Computed values

With G0W0@r²SCAN + r²SCAN relaxation energies, we obtain for a Hf atom occupying a Be lattice site (HfBe) in wurtzite beryllium oxide (remark: spin-orbit coupling matters here, and is left out; less sure for a partly filled d or f shell; an unsure finite-size correction; the host's gap may be too narrow; not converged with the cell's size; not checked against measurements) a (2+/1+) level relative to the valence band maximum of 6.57 eV, a (1-/3-) level relative to the valence band maximum of 9.32 eV and a (3-/4-) level relative to the valence band maximum of 9.62 eV. With PBE0-D3(BJ)/SMD//B3LYP-D4, we obtain for the reaction in which H2PO4⁻ helps water split the Si–N bond of the silicon nitride model fragment Si(NHSiH3)2(NH2)-NH2 in an aqueous medium (3 extra explicit H2O, [etchant] = 1 M, associative pathway) (remark: this method missed its lab check) a ΔG(separated reactants → adduct IM3) at 25 °C of -0.9 kJ/mol, a free energy ΔG of the fourth reaction intermediate referenced to infinitely separated reactants (adduct, 25 °C) of -18.0 kJ/mol, a G(TS5, Si–O cleavage) − G(separated reactants) at 25 °C of 27.5 kJ/mol, a ΔG of the fifth intermediate (adduct) vs. separated reactants at 25 °C of -20.6 kJ/mol, a Gibbs free energy of TS6 (Si-N bond cleavage) relative to the separated reactants at 25 °C of -0.5 kJ/mol and a ΔG(separated reactants → product complex) at 25 °C of -56.3 kJ/mol.